Formula; Symmetry; System; Method; Remark; Result
ferroelectric orthorhombic HfO2; -; O–H defect pair (O(i)–H(i)), charge -1, at a 3-fold site of O, C1 symmetry, local vibrational mode: the highest of 3, mainly a stretch of O-H; HSE06 at r2SCAN's lattice; rough, as the stretch pulls hard on its neighbours; harmonic wavenumber 3407 cm-1
amorphous InGaZnO4 with 6.9 OH per nm²; -; "band of the O-H stretch of weakly hydrogen-bonded OH bonded to Ga and In (one mode per cell) at the reacting site before the step O-Si(SiCl3)Cl2* + H2O → O-Si(SiCl3)Cl(OH)* + HCl (earlier: Si2Cl6 binds at O-H and loses Cl as HCl; SiCl3 = trichlorosilyl), 1.2 nm² cell"; rev-vdW-DF2; "such values missed their lab check in r2SCAN+rVV10; one small patch, and a learned potential made the glass"; harmonic wavenumber 3583 cm-1
(0001) surface of β-Si3N4 bearing 6.0 NH2 and 6.0 NH per square nanometer; -; "band of the wag of NH2 bonded to Hf and Si (mixed with the rock of NH2 bonded to Si; twist of NH2 bonded to Hf and Si; the higher in wavenumber of 2 such; one mode per cell) at the reacting site after the step N-HfCl(NH2)2* + NH3 → N-Hf(NH2)3* + HCl (earlier: HfCl4 binds at N-H and loses Cl as HCl, then NH3 replaces the grafted group's Cl with NH2, releasing HCl (twice)), 1.5 nm² surface cell"; r2SCAN+rVV10; "such values missed their lab check in r2SCAN+rVV10; the product may have lower forms"; harmonic wavenumber 967 cm-1
OH-terminated α-cristobalite SiO2(101) with 4.9 single Si-OH groups per nm²; -; "band of the antisymmetric Mo-Cl stretch of Cl bonded to Mo (the higher in wavenumber of 2 such; one mode per cell) at the reacting site before the step O-MoCl4* + AlEt3 → O-MoEtCl3* + AlEt2Cl (earlier: MoCl5 binds at O-H and loses Cl as HCl), 1.6 nm² surface cell"; r2SCAN+rVV10; such values missed their lab check in r2SCAN+rVV10; harmonic wavenumber 434 cm-1
hexagonal La2O3; P-3m1; Si–N defect pair (SiLa–NO), charge +2, at a 4-fold site of O, C1 symmetry, local vibrational mode: the 3rd highest of 5; HSE06 at r2SCAN's lattice; its lab check passed, but had no case like this; harmonic wavenumber 813 cm-1
bare Ir(111) surface; -; "band of the Si-H stretch of SiH2 bonded to three Ir (the higher in wavenumber of 2 such; one mode per cell) at the reacting site before the step SiH3* → SiH2* + H* (earlier: SiH4 dissociates at its bond to H), 1.0 nm² surface cell"; r2SCAN+rVV10; "such values missed their lab check in r2SCAN+rVV10; one H had left the Si atom beforehand, which the equation doesn't show"; "harmonic wavenumber 2170 cm-1; anharmonic wavenumber (Morse estimate) 2090 cm-1; harmonic wavenumber with D in place of H 1562 cm-1"
wurtzite GaN; P63mc; Mg–B defect pair (MgGa–BGa), charge 0, C1 symmetry, local vibrational mode: the 2nd highest of 9; HSE06 at r2SCAN's lattice; -; harmonic wavenumber 910 cm-1
adsorbate-free (0001) surface of the α polymorph of Al2O3; -; band of the Al-F stretch of F bonded to Al (one mode per cell) at the reacting site after the step MoF6 → MoF5* + F*, 1.4 nm² surface cell; rev-vdW-DF2; "such values missed their lab check in r2SCAN+rVV10; the product may have lower forms"; harmonic wavenumber 793 cm-1
rhombohedral LaAlO3; R-3c; N atom occupying an O lattice site (NO), charge +3, C1 symmetry, local vibrational mode: the 2nd highest of 3 found about its light atoms; HSE06 at r2SCAN's lattice; its lab check passed, but had no case like this; harmonic wavenumber 899 cm-1
bare Mo(110); -; band of the symmetric Mo-C stretch of C bonded to three Mo and O (one mode per cell) at the reacting site after the step CoCp(CO)2 → Co(C5H5)(CO)* + CO*, 1.1 nm² cell; rev-vdW-DF2; "such values missed their lab check in r2SCAN+rVV10; the product may have lower forms"; harmonic wavenumber 513 cm-1
diamond cubic Si; Fd-3m; B on Si's site next to interstitial Mn, charge 0, Cs but nearly C3v symmetry, local vibrational mode: the highest of 3; r²SCAN; -; "harmonic wavenumber 656 cm-1; harmonic wavenumber (64-site cell, one k-point) 655 cm-1; harmonic wavenumber (¹⁰B in place of ¹¹B at the defect's B) 684 cm-1; harmonic wavenumber (³⁰Si in place of ²⁸Si at a Si 2.08 Å from the defect's B) 654 cm-1"
bare Ru(0001) surface; -; band of the symmetric C-H stretch of CH3 bonded to three Ru (2 modes per cell) at the reacting site before the step AlMe2* → AlMe* + Me* (earlier: AlMe3 monomer dissociates at its bond to Me), 1.0 nm² surface cell; PBEsol; "such values missed their lab check in r2SCAN+rVV10; one Me had left the Al atom beforehand, which the equation doesn't show; other bonds also changed, which the equation doesn't show"; harmonic wavenumber (intensity-weighted mean) 2627 cm-1
2H-MoS2; P63/mmc; Cl–C defect pair (ClS–CS), 2H polytype, at the measured lattice, charge +1, C3v symmetry, local vibrational mode: the highest of 2; PBEsol; -; harmonic wavenumber 628 cm-1
bare (110) surface of InP; -; band of the In-O stretch of O bonded to In and Mo (one mode per cell) at the reacting site after the step MoO2Cl2 → MoO2Cl* + Cl*, 1.5 nm² surface cell; r2SCAN+rVV10; the product may have lower forms; harmonic wavenumber 329 cm-1
TiN(111), with a full layer of O in the places of the next N; -; "band of the symmetric Ti-O stretch of O bonded to three Ti (the lower in wavenumber of 2 such; 11 modes per cell), 0.9 nm² surface cell"; PBEsol; "such values missed their lab check in r2SCAN+rVV10; an idealized termination"; harmonic wavenumber (intensity-weighted mean) 535 cm-1
bare Co(0001) surface; -; "band of the C-C stretch of CH bonded to two C (mixed with the bend of CH bonded to two C; bend of CH bonded to two C and two Co; the 3rd highest in wavenumber of 4 such; one mode per cell) at the reacting site after the step aniline → NHPh* + H* (aniline dissociates at a bond to H), 0.8 nm² surface cell"; r2SCAN+rVV10; "such values missed their lab check in r2SCAN+rVV10; the product may have lower forms"; harmonic wavenumber 1003 cm-1
germanium (100)-(2×1) surface with one SH group and one hydrogen atom per dimer and the groups lined up on one side of the row; -; "band of the Mo-O stretch of O bonded to Mo (the lower in wavenumber of 2 such; one mode per cell) at the reacting site after the step S-H* + MoO2Cl2 → S-MoO2Cl* + HCl, 1.3 nm² surface cell"; PBEsol; the product may have lower forms; harmonic wavenumber 907 cm-1